Simulation summary

Compound, Method, Result
"Si hopping along O-Si⁴⁺-O at a Si(111)/SiO2 interface, model A (around 16: Si-O-Si 139° and 152°)", "r²SCAN (VASP, relaxed, arrangements: 3, mesh: 4, test path: True)", migration barrier 2.46 eV
"C diffusing via the O-Si⁴⁺-O path in amorphous SiO2 at a strain of +0.2% (model A, site 100, Si-O-Si bond angles of 144° and 140°)", "HSE06 (CP2K, on relaxed structures, arrangements: 3, mesh: 1, test path: True)", migration barrier 2.44 eV
Rh/Ag/Au(111) surface (one Rh layer) with adsorbed oxygen, the mean of r²SCAN and BEEF-vdW, O adsorption energy at 1/4 ML -3.04 eV; O adsorption energy from 1/4 to 1/2 ML -2.26 eV; energy of swapping the top two layers under oxygen 0.83 eV/atom
Σ5(210) grain boundary of Cu doped interstitially with C at site 2, "LDA (SIESTA, on a learned potential's structure, single-ζ)", specific resistance 0.942 fΩ m²
O2/Os(0001) (clean surface), r²SCAN (VASP), O2 dissociation barrier 0.00 eV; O2 dissociative adsorption energy -4.88 eV; work function before O2 arrives 5.24 eV
"tin dopant replacing silicon at site 1 of atomic plane 4 (coordinated by 4 Si) at the interface between silicon and amorphous Mo0.33Si0.67, sample 3", "r²SCAN (VASP, relaxed, k points: 4, spin orbit: False)", segregation energy from the bulk 0.3 eV; shift of the electron barrier -0.08 eV; volume added by the dopant 6.61 Å³
O on Re(0001) under -0.4% strain, "r²SCAN (our DFT code, cutoff ev: 450, free layers: 2, k points: 12, layers: 4)", O adsorption energy at 1/4 ML -3.81 eV; change in work function at 1/4 ML 0.11 eV
"Sb-doped a-Ti0.50Si0.50/Si contact sample 11 (dopant on Si site 1, layer 1, coordination: 3 Ti + 3 Si)", "r²SCAN (our DFT code, unrelaxed, k points: 4, spin orbit: False)", segregation energy from the bulk -1.26 eV; shift of the electron barrier -0.04 eV
O/Ru(0001) system after a total O2 exposure of 30 L at T = 400 K, kinetic Monte Carlo on the mean of r²SCAN and BEEF-vdW, oxygen coverage 0.67 ML
"O–Si⁴⁺–O hop of As in a-SiO2 (model D, site 128, θ(Si–O–Si) = 150°, 133°)", "r²SCAN (CP2K, relaxed, arrangements: 3)", energy change in the hop -1.68 eV
"selenium diffusion via Si⁰–Si²⁺–O in Si(001)/SiO2 interface model A (entry 30, d(Si–Si) = 2.39 Å, ∠Si–O–Si = 141°)", "r²SCAN (VASP, relaxed, cutoff ev: 600, mesh: 4, spin orbit: False)", energy change in the hop 0.940 eV
"Sn_Si in the film at the a-Ti0.50Si0.50/Si interface (sample 11, site 1, neighbors: 6 Ti, 2 Si)", DFT-r2SCAN, "volume added by the dopant 4.79 Å³; energy left once the dopant is taken out 0.00075 eV; volume change left once the dopant is taken out, in size 0.041 Å³"
"substitutional In on Si site 22, coordinated by 8 Ti and 2 Si, on the film side of the interface between Si and amorphous Ti0.50Si0.50 (wide sample 4)", DFT-r2SCAN, "volume added by the dopant 5.95 Å³; energy left once the dopant is taken out 0.00058 eV; volume change left once the dopant is taken out, in size 0.56 Å³"
insertion GeH(NH2) + H3C–SiH3 → H3C–GeH(NH2)–SiH3, "MP2 (PySCF, basis: jun-cc-pV(Q+d)Z)", singlet-triplet gap of the attacker 193.05 kJ/mol
"As for Ge in the film (site 6, with 7 Ti, 1 Ge and 1 Si as neighbours) at a contact of amorphous Ti0.50(Si,Ge)0.50 on Si0.5Ge0.5, sample 4", HSE06 with spin–orbit coupling, segregation energy from the bulk -1.25 eV; shift of the electron barrier 0.03 eV
"aluminum dopant on germanium site 17 (surrounded by 5 Ti, 1 Ge and 3 Si) in an amorphous Ti0.50(Si,Ge)0.50 contact layer on Si0.5Ge0.5 (wide sample 3)", HSE06 with spin–orbit coupling, segregation energy from the bulk -0.65 eV; shift of the electron barrier 0.008 eV
"Ga for Si in plane 2 (site 2, with 2 Ge and 2 Si as neighbours) at a contact of amorphous Ti0.50(Si,Ge)0.50 on Si0.5Ge0.5, sample 3", "r²SCAN (VASP, relaxed)", segregation energy from the bulk -0.43 eV; shift of the electron barrier 0.190 eV; volume added by the dopant -4.84 Å³
Σ9(114) CSL boundary in Mo with O inserted interstitially at site 2, "r²SCAN (VASP, on a learned potential's structure, cutoff ev: 450, mesh ang: 32, semicore: True)", segregation energy per defect -1.81 eV; boundary energy 0.75 J/m²
"arsenic dopant replacing silicon at site 1 of atomic plane 4 (coordinated by 4 Si) at the interface between silicon and amorphous Pt0.50Si0.50, sample 3", DFT-r2SCAN, "volume added by the dopant 2.75 Å³; energy left once the dopant is taken out 0.00091 eV; volume change left once the dopant is taken out, in size 0.075 Å³"
"S for Ge in the film (site 11, with 6 Ti and 2 Si as neighbours) at a contact of amorphous Ti0.50(Si,Ge)0.50 on Si0.5Ge0.5, sample 10", HSE06 with spin–orbit coupling, segregation energy from the bulk -2.64 eV; shift of the electron barrier -0.05 eV
"arsenic dopant replacing silicon at site 1 of atomic plane 2 (coordinated by 4 Si) at the interface between silicon and amorphous Ti0.50Si0.50, sample 1", DFT-r2SCAN, "volume added by the dopant 3.67 Å³; energy left once the dopant is taken out 0.00071 eV; volume change left once the dopant is taken out, in size 0.15 Å³"
O on Hf(0001) under -2% strain, "RPA (VASP, free layers: 2, k points: 12, layers: 4)", O adsorption energy from 1/2 to 1 ML -5.05 eV
O/Ir(111) system after a total O2 exposure of 1 L at T = 450 K, "kinetic Monte Carlo on r²SCAN (our DFT code, runs: 64)", oxygen coverage 0.03 ML
"sulfur dopant replacing silicon at site 1 of atomic plane 1 (coordinated by 4 Si) at the interface between silicon and amorphous Ti0.33Si0.67, sample 2", DFT-r2SCAN, "volume added by the dopant 5.58 Å³; energy left once the dopant is taken out 0.00071 eV; volume change left once the dopant is taken out, in size 0.23 Å³"